α-cristobalite SiO2(101) with 4.9 single silanols per nm², etch step (*CH2)(*O)2SiF + HF(g) + HF(g) → (*CH2)(*O)SiF2 + *OH + HF(g) (HF breaking the Si-O back bond, with a second HF as the proton's relay; CH2 in place of one of the site's O neighbours), 1.63 nm² cell | r2SCAN+rVV10 (remark: this method missed its lab check on barriers; a higher saddle may lie on the way) | activation barrier (from the adsorbed state): 1.68 eV | transition-state energy (relative to the separated reactants): 0.28 eV | reverse barrier (from the adsorbed products): 0.75 eV
a-InGaZnO4 (cooling rate 3 K/ps), O atom (bonded to 3 Ga; 2.77 Å from the defect) at an O vacancy (charge 0; the missing O was bonded to 2 Ga and 2 Zn; nearest metals Ga at 1.5 Å, Zn at 1.8 Å, Zn at 1.9 Å, Ga at 2.4 Å and Zn at 3.5 Å) | r²SCAN (remark: not checked against measurements; a learned potential made the glass; with the core hole its sign may differ) | initial-state O 1s binding-energy shift (relative to its element's mean in the defect-free film): 0.60 eV | initial-state O 1s binding-energy shift (relative to the same atom without the defect): -0.11 eV
zinc-blende Si0.5Ge0.5, S_{Si} defect, ordered compound, not a random alloy, M_tot(q = +1) = 1 μB, M_tot(q = 0) = 0 μB | HISS (remark: such values missed their lab check) | emission width at 0 K (electron capture at charge +1): 0.06 eV | emission width at 0 K (hole capture at charge 0): 0.07 eV
polar o-phase (Pca21) HfO2 (111) film with 3 layers of metal ions and vacuum on both sides, polar axis along c, 4 H2O adsorbed on each surface per 45 Å² cell | r2SCAN+rVV10 (remark: not checked against measurements) | effective coordination number in cation layer 1 (counted from the polarization's positive face): 6.4 | effective coordination number in cation layer 2 (counted from the polarization's positive face): 6.6 | effective coordination number in cation layer 3 (counted from the polarization's positive face): 6.7
H2Se/(2×2)-O/Ru(0001) with a quarter monolayer of hcp-site O, undissociated, 0.99 molecules/nm² | vdW-DF2 (remark: not checked against measurements; at best metastable, as a reacted form is lower in r2SCAN+rVV10) | adsorption energy (negative if bound): -0.92 eV
2-atom Pt cluster on H-covered Si(100)-(2×1), each dimer atom bearing one H, energetically lowest form found, including reactive binding to the surface | HSE06+D3(BJ)//r2SCAN+rVV10 (remark: the same calculation in r2SCAN+rVV10 missed its lab check; it reacts with the surface, and a lower structure may well be missing) | binding energy per atom against isolated adatoms (positive if bound): 0.30 eV | binding energy per atom against free atoms (positive if bound): 4.99 eV